Calculated properties

r²SCAN + Boltzmann transport gives D022 VNi3 in No. 139 (remark: this method missed its lab check) a phonon-limited electrical resistivity along a at 673 K of 35.1 μΩ·cm, a phonon-limited electrical resistivity along c at 673 K of 33.3 μΩ·cm and an orientationally averaged phonon-limited resistivity at 673 K of 34.5 μΩ·cm.
r²SCAN+SOC + Boltzmann transport predicts that β-ZrSi in No. 63 (remark: the same calculation in r2SCAN missed its lab check) has a phonon-limited electrical resistivity along a at 673 K of 38.0 μΩ·cm, an electron-phonon resistivity at 673 K along [010] of 36.8 μΩ·cm, a phonon-limited electrical resistivity along c at 673 K of 28.8 μΩ·cm and an orientationally averaged phonon-limited resistivity at 673 K of 34.0 μΩ·cm.